Computed values

r2SCAN ΔSCF on r2SCAN+rVV10 geometries run on clean RuAl(110) slab, surface Ru atom (bonded to 6 Al and 4 Ru, and to I of the adsorbate; 0.1 Å above the adsorbate-free surface's top heavy atom; one of 2 alike) beside intact adsorbed HI, areal coverage of 1.00 per square nanometer (remark: its lab check passed, but had no case like this; its calibration, in a metal, may not carry over; at best metastable, as a reacted form is lower) finished: core-level Ru 3d5/2 binding energy (from the Fermi level, calibrated to one measured line) = 278.64 eV
RPBE ΔSCF on r2SCAN+rVV10 geometries run on Ru(0001) with one hcp-bound O atom per four top-layer Ru atoms (2×2 periodicity), surface Ru atom (bonded to H, O and 9 Ru, and to O of the adsorbate; 1.0 Å below the adsorbate-free surface's top heavy atom) beside the adsorbed product of the step H2O → OH* + H* (H2O dissociates at a bond to H), areal coverage of 0.99 per square nanometer (remark: the product may have lower forms) finished: core-level Ru 3d5/2 binding energy (from the Fermi level, calibrated to one measured line) = 280.23 eV, core-level Ru 3d5/2 binding-energy shift (relative to the substrate's own line) = 0.24 eV